Calculated properties

amorphous ternary oxide containing indium and zinc in a mole ratio of 1 to 3, O atom (bonded to 4 Zn; 3.39 Å from the defect) at an O vacancy (charge +2; the missing O was bonded to 1 In and 3 Zn; nearest metals Zn at 1.9 Å, In at 2.6 Å, Zn at 2.7 Å, Zn at 2.7 Å and Zn at 3.1 Å) / LAK on r2SCAN geometries (remark: such values missed their lab check; a learned potential made the glass) / quadrupole coupling C_Q of ¹⁷O -2.26 MHz
a-InGaZnO (In:Ga:Zn = 4:2:3), O atom (bonded to 1 In and 2 Ga at 1.82 to 2.39 Å), non-defective cell, melt-quench realization 4 / LAK on r2SCAN geometries (remark: such values missed their lab check; a learned potential made the glass) / quadrupole coupling C_Q of ¹⁷O -4.43 MHz
amorphous In-Ga-Zn oxide (In:Ga:Zn = 10:1:1), O atom (bonded to 4 In; 3.56 Å from the defect) at an O vacancy holding one H (charge -1; as H on metal; the missing O was bonded to 4 In; nearest metals In at 2.2 Å, In at 2.4 Å, In at 2.5 Å, In at 2.6 Å and In at 2.6 Å) / LAK on r2SCAN geometries (remark: such values missed their lab check; a learned potential made the glass; it may ionize in a larger cell; metals trap two of the electrons, and in HSE06 such forms are almost never as stable as charge +1) / quadrupole coupling C_Q of ¹⁷O -1.63 MHz
a-InGaZnO (In:Ga:Zn = 1:2:1), O atom (bonded to 1 In and 2 Ga; 2.73 Å from the defect) at an O vacancy holding one H (charge -1; as H on metal; the missing O was bonded to 1 In, 2 Ga and 1 Zn; nearest metals Zn at 1.8 Å, In at 2.2 Å, Ga at 2.4 Å, Ga at 3.1 Å and Zn at 3.4 Å) / DFT (r2SCAN) (remark: such values missed their lab check; a learned potential made the glass; it may ionize in a larger cell; metals trap two of the electrons, and in HSE06 such forms are almost never as stable as charge +1) / quadrupole coupling C_Q of ¹⁷O 5.38 MHz / field-gradient asymmetry η 0.29
amorphous ternary oxide containing gallium and zinc in a mole ratio of 5 to 1, O atom (bonded to 3 Ga at 1.85 to 1.97 Å) (the higher in coupling of 2 such), non-defective cell, melt-quench realization 2 / r2SCAN with semicore states (remark: such values missed their lab check; a learned potential made the glass) / quadrupole coupling C_Q of ¹⁷O 6.04 MHz
amorphous InGaZnO4 generated with a cooling rate of 270 K/ps, O atom (bonded to 1 In, 1 Ga and 1 Zn; 2.28 Å from the defect) at an O vacancy holding two H (charge +2; as one H on metal and a hydroxyl; the missing O was bonded to 2 Ga and 1 Zn; nearest metals Ga at 1.8 Å, Zn at 1.9 Å, Ga at 2.4 Å, In at 2.8 Å and Zn at 3.6 Å) / DFT (r2SCAN) (remark: such values missed their lab check; a learned potential made the glass; includes a lasting rearrangement of the glass) / quadrupole coupling C_Q of ¹⁷O -4.64 MHz / field-gradient asymmetry η 0.86
a-Ga2O3, O atom (bonded to 4 Ga; 3.06 Å from the defect) at an O vacancy (charge 0; the missing O was bonded to 3 Ga; nearest metals Ga at 1.5 Å, Ga at 1.6 Å, Ga at 2.5 Å, Ga at 3.3 Å and Ga at 3.3 Å) / LAK on r2SCAN geometries (remark: such values missed their lab check; a learned potential made the glass) / quadrupole coupling C_Q of ¹⁷O -2.78 MHz
a-InGaZnO (In:Ga:Zn = 3:1:2), O atom (bonded to 2 In, 1 Ga and 1 Zn; to 1 In, 1 Ga and 2 Zn without the defect; 2.68 Å from the defect) at interstitial H (charge -1; as H on metal; nearest metals Ga at 1.6 Å, Zn at 2.1 Å, In at 3.1 Å, Zn at 3.2 Å and In at 3.3 Å) / DFT (r2SCAN) (remark: such values missed their lab check; a learned potential made the glass; usually not the lowest form at this charge; includes a lasting rearrangement of the glass) / quadrupole coupling C_Q of ¹⁷O 2.03 MHz / field-gradient asymmetry η 0.37
amorphous In-Ga-Zn oxide (In:Ga:Zn = 2:2:1), O atom (bonded to 1 In and 2 Ga; 1.72 Å from the defect) at interstitial H (charge +1; as a hydroxyl; nearest metals Ga at 2.4 Å, In at 2.5 Å, Ga at 2.7 Å, Ga at 2.8 Å and In at 3.2 Å) / HSE06 on r2SCAN geometries (remark: such values missed their lab check; a learned potential made the glass) / quadrupole coupling C_Q of ¹⁷O 3.84 MHz
amorphous In-Ga oxide (In:Ga = 3:1), O atom (bonded to 3 In; 3.33 Å from the defect) at an O vacancy holding one H (charge +1; as H on metal; the missing O was bonded to 3 In and 1 Ga; nearest metals Ga at 1.7 Å, In at 2.2 Å, In at 2.5 Å, Ga at 3.3 Å and In at 3.4 Å) / LAK on r2SCAN geometries (remark: such values missed their lab check; a learned potential made the glass) / quadrupole coupling C_Q of ¹⁷O 3.81 MHz
a-InGaZnO (In:Ga:Zn = 2:1:1), O atom (bonded to 3 In and 1 Ga; to 2 In, 1 Ga and 1 Zn without the defect; 3.74 Å from the defect) at an O vacancy holding one H (charge -1; as H on metal; the missing O was bonded to 1 In, 1 Ga and 1 Zn; nearest metals Zn at 1.9 Å, In at 2.2 Å, Ga at 2.4 Å, Ga at 3.0 Å and Ga at 3.4 Å) / LAK on r2SCAN geometries (remark: such values missed their lab check; a learned potential made the glass; metals trap two of the electrons, and in HSE06 such forms are almost never as stable as charge +1; includes a lasting rearrangement of the glass) / quadrupole coupling C_Q of ¹⁷O 4.24 MHz
amorphous In-Ga-Zn oxide (In:Ga:Zn = 1:3:6), O atom (bonded to 1 In, 1 Ga and 2 Zn at 1.87 to 2.22 Å), defect-free, quenched sample 4 / LAK on r2SCAN geometries (remark: such values missed their lab check; a learned potential made the glass) / quadrupole coupling C_Q of ¹⁷O 2.09 MHz